DFT results

gaseous Ni(C2H5)Cp
functional: ωB97X-D3(BJ)
total dipole moment: 1.87 D